First-principles data

interstitial H2O (molecular or as 2 OH) in a-In-Ga-Zn-O with In:Ga:Zn = 1:1:4, at a site beside a void where it rests at charge 0 as two hydroxyls, with O bonded to In at 2.12 Å, In at 2.23 Å, and O bonded to Zn at 1.97 Å, In at 2.20 Å, Zn at 2.43 Å, Fermi level at the conduction band minimum, against water vapour
functional: DD-PBE0
remark: a learned potential made the glass; not checked against measurements, and a related check on crystals missed; without dispersion; one site in one model; includes a lasting rearrangement of the glass
defect formation energy, q = 0: -1.25 eV